First-principles data

crystal	system	method	remark	result
rock salt GaN with B on 4.17% of the cation sites	stress-free, one quasi-random Ga46B2N48 cell	HSE06 on r²SCAN+rVV10 geometries	this method missed its lab check	calculated band-gap energy (counting any defect levels) 2.27 eV
m-Hf0.5Zr0.5O2 (P21/c)	on a (101) polar-phase template at -3% epitaxial strain, in its own energetically favored orientation, one Hf16Zr16O64 quasirandom configuration	r2SCAN	not checked against measurements; the monoclinic phase is strongly distorted	calculated band-gap energy 4.77 eV
polar orthorhombic Hf0.5Zr0.5O2 (space group 29) with a cation-site Ce fraction of 6.25%	(111) film, in-plane biaxial strain +3%, a single quasi-random Hf15Zr15Ce2O64 configuration	HSE06 on r²SCAN+rVV10 geometries	not checked against measurements	calculated band-gap energy (counting any defect levels) 3.88 eV
layered hexagonal (held flat) ZnO with Mg on 16.7% of the cation sites	stress-free, one quasi-random Zn40Mg8O48 cell	HSE06 on r²SCAN+rVV10 geometries	this method missed its lab check	calculated band-gap energy (counting any defect levels) 2.93 eV
tetragonal (P42/nmc) ZrO2 with Al on 12.5% of the cation sites and W on 6.25% of the cation sites	stress-free, one quasi-random Zr26Al4W2O64 cell	LDA	not checked against measurements; the tetragonal cell is distorted, and is tetragonal only on average	calculated band-gap energy (counting any defect levels) 2.86 eV
LaScO3 in its perovskite form	(110) epitaxial film at a biaxial misfit strain of 0%, P-1 phase	DD-PBE0 on r²SCAN+rVV10 geometries	not checked against measurements	calculated band-gap energy 6.03 eV
scandium-doped wurtzite AlN (25% of cation sites)	(0001) film, in-plane biaxial strain -2%, a single quasi-random Al36Sc12N48 configuration	LDA	the same calculation in HSE06 missed its lab check	calculated band-gap energy (counting any defect levels) 3.63 eV
wurtzite Al0.83Sc0.17N with Gd on 8.33% of the cation sites	stress-free, one quasi-random Al36Sc8Gd4N48 cell, lowest unconstrained path found for polarization reversal in 48 formula units	HSE06 on r²SCAN+rVV10 geometries	4f levels left out	calculated band-gap energy (at the transition state) 3.91 eV
ZrO2 in the polar orthorhombic Pca2₁ phase with La on 12.5% of the cation sublattice, layered by filling adjacent cation planes ⊥ b in turn, and charge-compensating vacancies on 3.12% of O sites	uniform switching with interconversion of polar and spacer layers, Zr28La4O62 supercell, no external stress	HSE06 on r²SCAN+rVV10 geometries	-	calculated band-gap energy (at the transition state) 5.03 eV
GaN in the NaCl (B1) structure containing 4.17% lutetium on the metal sites	zero pressure, one Ga46Lu2N48 SQS	HSE06 on r²SCAN+rVV10 geometries	this method missed its lab check	calculated band-gap energy (counting any defect levels) 1.82 eV
perovskite cell of 8 CaTiO3 units with 3 of its titanium atoms replaced by hafnium	one SQS supercell relaxed to zero stress, P1 symmetry	HSE06 on r²SCAN+rVV10 geometries	not checked against measurements	calculated band-gap energy 4.12 eV
SnS2 monolayer on a polar CuInP2Se6 monolayer	√3×√3 overlayer rotated by 30° on a 1×1 polar layer strained to match it, the polar layer's out-of-plane polarization pointing into SnS2, which sits on the side holding the Cu	optB86b-vdW	not checked against measurements	calculated band-gap energy 0.34 eV
Hf0.5Zr0.5O2 + 6.25 at.% Sc + 6.25 at.% Ta (cation basis), orthorhombic Pbca, antipolar	zero pressure, one Hf14Zr14Sc2Ta2O64 SQS	r²SCAN+rVV10	not checked against measurements	calculated band-gap energy (counting any defect levels) 4.19 eV
monoclinic P21/c HfO2 with 6.25% cation-site Y doping and 1.56% of O sites vacant for charge compensation	on a (111) polar-phase template at +1% epitaxial strain, in its own energetically favored orientation, one Hf30Y2O63 quasirandom configuration	HSE06 on r²SCAN+rVV10 geometries	not checked against measurements	calculated band-gap energy (counting any defect levels) 5.02 eV
α-PbO2-type TiO2 with 3 Si for Ti in 8 formula units	one quasi-random cell, stress-free, space group P1	HSE06 on r²SCAN+rVV10 geometries	not checked against measurements; the α-PbO2-type cell's phonons weren't tested	calculated band-gap energy 3.97 eV
perovskite CaTiO3 with 5 Hf for Ti in 8 formula units	one quasi-random cell, stress-free, space group P1	HSE06 on r²SCAN+rVV10 geometries	not checked against measurements	calculated band-gap energy 4.55 eV